First-principles data

[r2SCAN meta-GGA] amorphous Ga-Zn-O with Ga:Zn = 1:1, 36 Zn atoms, defect-free, quenched sample 4 (remark: such values missed their lab check; a learned potential made the glass): mean size of the quadrupole coupling C_Q of ⁶⁷Zn (over all) = 21.4 MHz, mean size of the quadrupole coupling C_Q of ⁶⁷Zn (over the 27 bonded to 4 O) = 21.9 MHz, mean size of the quadrupole coupling C_Q of ⁶⁷Zn (over the 8 bonded to 5 O) = 20.3 MHz
[r2SCAN meta-GGA] a-InGaZnO (In:Ga:Zn = 2:1:3), 36 Zn atoms, defect-free, quenched sample 5 (remark: such values missed their lab check; a learned potential made the glass): mean size of the quadrupole coupling C_Q of ⁶⁷Zn (over all) = 21.2 MHz, mean size of the quadrupole coupling C_Q of ⁶⁷Zn (over the 29 bonded to 4 O) = 20.7 MHz, mean size of the quadrupole coupling C_Q of ⁶⁷Zn (over the 6 bonded to 5 O) = 18.7 MHz